Calculated properties

compound	symmetry	system	method	remark	result
Al3La9N2	P-3m1	substitutional Ga on the Al site (site 2 of 2), 1 in 6	HSE06	doubtful: it includes the strain energy of another functional's geometry	energy of substitution -0.27 eV
CoMnNi8Pd2	I4mm	-	PBEsol	-	E_mix (ref. CoPdNi4 and MnPdNi4, both P4mm) -16.93 meV/atom; Poisson's ratio (Voigt–Reuss–Hill average) 0.299; polycrystalline longitudinal sound velocity 5.918 km/s; transverse sound velocity v_t of the polycrystalline aggregate 3.169 km/s; Debye temperature Θ_D from the average sound velocity 469.1 K
Al2In2N3P	Pm	neutral vacant P site (next to 1 Al and 3 In), 32-atom cell, from the pure elements	r²SCAN+SOC	doubtful: it includes the strain energy of another functional's geometry	formation enthalpy 0.23 eV
AlNV2	R-3m	(11-20) face, 4.3 Å film	PBEsol	-	WF 3.94 eV
Ge2TaZr2	P4/mbm	(101) face, 9.9 Å film	SevenNet-0 (machine-learned potential)	-	surface energy per unit area 1.98 J m⁻²
Pt2NiAg	R-3m	(11-20) surface, 5.5 Å film	r2SCAN	-	surface energy per unit area 1.87 J m⁻²
TiFe2In	P4/mmm	(110) surface, 4.2 Å film	PBEsol	doubtful	WF 4.33 eV
In3GaAs4	P-4m2	neutral As interstitial, 32-atom cell	PBEsol	doubtful: the moment doesn't fit the electron count, so bands are partly filled on this k-mesh	total magnetic moment per cell 0.704 Bohr magnetons; max. atomic spin moment m_s 0.116 Bohr magnetons
CrF4Sr	I4/mcm	neutral Cr-on-Sr antisite, 24-atom cell, from the pure elements	HSE06	-	formation enthalpy 4.97 eV
AlAu5Zn4	P4/mmm	substitutional Ni on the Zn site (next to 1 Al, 8 Au and 5 Zn), 1 in 16	r²SCAN+rVV10	-	energy of substitution 0.21 eV
Zr3Ge2SiN8	Imm2	neutral Si interstitial, 28-atom cell	PBEsol	doubtful: the cells may differ in a second way, such as a distortion that only some of them made, so their differences needn't come from the stated change	theoretical largest E_g near the Fermi energy 0.687 eV; theoretical energy gap between occupied and unoccupied states 0.687 eV
CuGaSi2Sr	I-4m2	-	AM05	-	electronic DOS in a window of about ±0.4 eV centered on the Fermi energy 0.224 states/eV per atom
Ti2In2N	R-3m	neutral In-on-Ti antisite, 35-atom cell	r²SCAN+D3(BJ)-ATM	-	electronic DOS in a window of about ±0.4 eV centered on the Fermi energy 0.428 states/eV per atom
HfSeTi2	Cmcm	(010) face, 14.6 Å film	r2SCAN	-	theoretical E_gap 0.00 eV
AlIrMgTi	F-43m	-	PET-OMAD-S (machine-learned potential)	-	formation energy per atom -0.59 eV/atom
CNNbW	Cm	neutral vacant N site (next to 1 Nb and 5 W), 24-atom cell	HSE06	-	electronic DOS in a window of about ±0.4 eV centered on the Fermi energy 0.224 states/eV per atom